Computed values

Nb₃CN₂ (I4/mmm) by r2SCAN meta-GGA => K0 290 GPa
TiNbMoRh (F-43m) by SevenNet-0 (machine-learned potential) (remark: without LO-TO splitting) => ω_max(Γ) 138 cm⁻¹
half-Heusler MgNiSb (F-43m) by GGA-PBEsol (remark: without LO-TO splitting) => ω_max(Γ) 258 cm⁻¹
Nb₃Ag (Cmmm) by WC => average volume per atom 17 Å³/atom
rock-salt strontium monotelluride by GGA-PBE => average volume per atom 38 Å³/atom
AlBN₂ (Pm), +5.4% shear strain between [010] and [100] by rev-vdW-DF2 => computed minimum vertical band gap 3.029 eV
AlBPSb (P3m1) by DFT-LDA => formation energy per atom -0.1 eV/atom
VZrTiN3 (I4mm) by DFT-LDA => computed electronic band gap 0.0 eV